First-principles data

LDA run on Hf₃ZrS₅Se₃ (space group Pm, no. 6), +1.5% uniaxial strain along [100] finished: ΔE vs. the undeformed cell = 2.039 meV atom⁻¹, uniaxial stress (tension positive) = 2.007 GPa
PET-OMat-S (machine-learned potential) run on CoCu (space group C2/m), +0.8% uniaxial strain along [100] finished: ΔE vs. the undeformed cell = 0.363 meV atom⁻¹, uniaxial stress (tension positive) = 1.264 GPa
rigid-ion Morse (force field) run on SnSi₃O₈ (space group Cmmm, no. 65), +2.25% shear strain between [010] and [001] finished: ΔE vs. the undeformed cell = 0.086 meV atom⁻¹, tangential stress = 1.018 GPa
r²SCAN+D3(BJ) run on Mg2AsCl (space group P3m1), +2.4% biaxial strain in the (0001) plane finished: ΔE vs. the undeformed cell = 8.697 meV atom⁻¹, ⟨σ∥⟩ (tension positive) = 2.564 GPa
GFN1-xTB (tight binding) run on Co₂PtNiSi₄ (space group Pm, no. 6), +2% biaxial strain in the (010) plane (remark: doubtful: it relaxed to a cell whose proportions differ from the given one's by over 8%) finished: ΔE vs. the undeformed cell = 5.103 meV atom⁻¹, ⟨σ∥⟩ (tension positive) = 3.072 GPa
GFN1-xTB (tight binding) run on ZB gallium(III) arsenide, +1% biaxial strain in the (001) plane finished: ΔE vs. the undeformed cell = 1.204 meV atom⁻¹, ⟨σ∥⟩ (tension positive) = 0.794 GPa
EAM (force field) run on Ta₃W₂Pt₅ (space group P4/mmm, no. 123), -2.25% biaxial strain in the (001) plane (remark: doubtful: it relaxed to a cell whose proportions differ from the given one's by over 8%) finished: ΔE vs. the undeformed cell = 11.99 meV atom⁻¹, ⟨σ∥⟩ (tension positive) = -5.593 GPa
MACE-MPA-0 (machine-learned potential) run on W2MoO9 (space group Cmmm), -3% biaxial strain in the (100) plane finished: ΔE vs. the undeformed cell = 39.79 meV atom⁻¹, ⟨σ∥⟩ (tension positive) = -14.41 GPa
PET-OMAD-S+D3(BJ) (machine-learned potential) run on HfSSe (space group C2/m, no. 12), +0.75% shear strain between [010] and [001] finished: ΔE vs. the undeformed cell = 0.188 meV atom⁻¹, tangential stress = 0.372 GPa
GGA-PBE run on rhombohedral aluminium carbide, -2% uniaxial strain along [0001] finished: ΔE vs. the undeformed cell = 5.349 meV atom⁻¹, uniaxial stress (tension positive) = -7.296 GPa
SevenNet-0+D3(BJ) (machine-learned potential) run on Be₃ZnO₃Se (space group Pm, no. 6), +1.5% uniaxial strain along [100], other dimensions held finished: ΔE vs. the undeformed cell = 1.036 meV atom⁻¹, uniaxial stress (tension positive) = 1.944 GPa
rigid-ion Morse (force field) run on Ba₂SnTiO₆ (space group Fm3̄m, no. 225), -2% uniaxial strain along [001] finished: ΔE vs. the undeformed cell = 2.921 meV atom⁻¹, uniaxial stress (tension positive) = -3.575 GPa
EAM (force field) run on AgCu₂Al₃ (space group P2/m, no. 10), +0.75% shear strain between [100] and [010] (remark: doubtful: it relaxed to a cell whose proportions differ from the given one's by over 8%) finished: ΔE vs. the undeformed cell = 0.119 meV atom⁻¹, tangential stress = 0.329 GPa
PET-OMat-S (machine-learned potential) run on Chevrel-type LuMo₆S₈, +2.4% biaxial strain in the (0001) plane, other dimensions held finished: ΔE vs. the undeformed cell = 10.28 meV atom⁻¹, ⟨σ∥⟩ (tension positive) = 3.486 GPa
LDA run on GeSi₅N₈ (space group Pm, no. 6), +1.6% biaxial strain in the (010) plane finished: ΔE vs. the undeformed cell = 8.867 meV atom⁻¹, ⟨σ∥⟩ (tension positive) = 8.411 GPa
GGA-PBEsol run on Hg₄SeTe₂S (space group Aem2, no. 39), -1.5% biaxial strain in the (001) plane finished: ΔE vs. the undeformed cell = 1.679 meV atom⁻¹, ⟨σ∥⟩ (tension positive) = -0.586 GPa
PET-OMAD-S (machine-learned potential) run on Sr₄ScNbO₈ (space group C2/m, no. 12), +0.5% uniaxial strain along [010] finished: ΔE vs. the undeformed cell = 0.243 meV atom⁻¹, uniaxial stress (tension positive) = 1.103 GPa
PET-OMat-S (machine-learned potential) run on cesium strontium chloride (space group P1, no. 1), +0.75% shear strain between [100] and [010] (remark: doubtful) finished: ΔE vs. the undeformed cell = 0.039 meV atom⁻¹, tangential stress = 0.046 GPa
MACE-MPA-0 (machine-learned potential) run on Sc4CuAgAl2 (space group P4/mmm), +2% biaxial strain in the (001) plane finished: ΔE vs. the undeformed cell = 4.725 meV atom⁻¹, ⟨σ∥⟩ (tension positive) = 1.986 GPa
GGA-PBEsol run on MgZnO2 (space group P4/mmm), +3% uniaxial strain along [110], other dimensions held finished: ΔE vs. the undeformed cell = 6.183 meV atom⁻¹, uniaxial stress (tension positive) = 6.864 GPa
LDA run on PbO (space group Pmn21), -1.6% biaxial strain in the (010) plane (remark: doubtful) finished: ΔE vs. the undeformed cell = 4.914 meV atom⁻¹, ⟨σ∥⟩ (tension positive) = -2.812 GPa
PET-MAD-S 1.6 (machine-learned potential) run on IrPt3Si4 (space group Pm), -2.4% biaxial strain in the (010) plane finished: ΔE vs. the undeformed cell = 14.20 meV atom⁻¹, ⟨σ∥⟩ (tension positive) = -6.429 GPa
PET-OMAD-S (machine-learned potential) run on Na4AsBr (space group I4/mmm), -3% biaxial strain in the (001) plane finished: ΔE vs. the undeformed cell = 7.295 meV atom⁻¹, ⟨σ∥⟩ (tension positive) = -1.460 GPa
GGA-PBEsol run on SnGe3Si2N8 (space group Pm), -0.8% uniaxial strain along [010] finished: ΔE vs. the undeformed cell = 0.968 meV atom⁻¹, uniaxial stress (tension positive) = -3.023 GPa